[rev-vdW-DF2] single Fe atom adsorbed on the H-passivated Si(100)-2×1 surface with one H per dimer atom (remark: the same calculation in r2SCAN+rVV10 missed its lab check on barriers; the adatom is metastable, as it's lower once it enters or rearranges the surface; it may sink or react before it hops; it lies within the top layers, so is no ordinary adatom): hopping diffusion barrier E_hop along the next-easiest direction after the easiest = 1.446 eV